First-principles data

Crystal & Symmetry & System & Theory & Remark & Result \\
\hline
a-SiO₂ surface, OH coverage 4.1 nm⁻² & - & reaction O-H* + SiPh(OMe)3 → O-SiPh(OMe)2* + MeOH (first ligand exchange), slab model with a 1.45 nm² lateral cell & r²SCAN+rVV10 & one patch of a glass that a learned potential made & Si-O internuclear distance across the new bond in the optimized product structure 1.63 Å \\
tetragonal Be12 Nb1 & I4/mmm & at the r2SCAN equilibrium geometry & r²SCAN with spin–orbit coupling + Boltzmann transport with a constant mean free path & the same calculation in r2SCAN missed its lab check & ordinary Hall coefficient R0 at 295 K in a weak field parallel to a (negative for electron-like carriers) 3.11 ×10⁻¹⁰ m³/C; initial slope dρ_H/dB of the ordinary Hall resistivity at 295 K for B ∥ c (negative if electron-like) 7.43 ×10⁻¹⁰ m³/C; low-field ordinary Hall constant at 295 K, averaged over field directions (positive if hole-like) 4.55 ×10⁻¹⁰ m³/C \\
amorphous Al₂O₃ with 7.2×10¹⁴ OH/cm² & - & reaction O-H* + Ru(EtCp)2 → O-Ru(EtCp)* + EtCpH (Ru(EtCp)2 = bis(ethylcyclopentadienyl)ruthenium) at a full inhibitor layer of acetylacetone (enol) (bound by Hacac + OH* → C5H7O2* + H2O; 3.6 per nm²), 1.11 nm² of surface per supercell & rev-vdW-DF2//r²SCAN+rVV10 & not checked against measurements; crowded by its periodic images; from a constrained structure, not a true saddle; one patch of a glass that a learned potential made; the slab has a lower form & reaction barrier from the adsorbed state 4.70 eV \\
gaseous TaF4(NHtBu) & - & name: (tert-butylamido)tetrafluorotantalum & ωB97M-V//ωB97X-D3(BJ) & - & energy of the optimised anion relative to the vertically formed anion -0.47 eV \\